## Ta(NtBu)(NEt2)3 adsorbed on bare monoclinic ZrO2(-111), associative (non-dissociative) adsorption at 0.56 nm⁻²
r²SCAN+rVV10 results
remark: at best metastable, as a reacted form is lower in r2SCAN+rVV10
net Bader charge of the adsorbate: 0.08 e
vacuum-level change caused by the adsorbate: -0.54 eV